Calculated properties

gaseous Ta(NEtMe)2, name: bis(ethylmethylamido)tantalum / binary-encounter-Bethe (BEB) theory on Hartree-Fock orbitals with an ωB97M-V threshold (remark: not checked against measurements; Hartree-Fock's electronic state may differ from DFT's) / maximum total EI cross section 26.4 Å² / peak position of the electron-impact ionization cross section 72 eV
zinc-blende GaP (F-43m), interstitial P, charge +1, Cs symmetry, local vibrational mode: the highest of 6 found about its light atoms / PBEsol at r2SCAN's lattice (remark: further local modes may be missing) / harmonic mode frequency ω (64-site supercell, Brillouin zone sampled at one point) 470 cm⁻¹